Simulation summary

1. Sc2SnN (space group P63/mmc), (10-12) surface: r2SCAN+rVV10 surface energy γ 1.62 J/m²
2. Fe5Ga3Ge2 (space group Cmcm, #63), (023)-oriented surface: DFT-r2SCAN surface energy γ 1.45 J/m²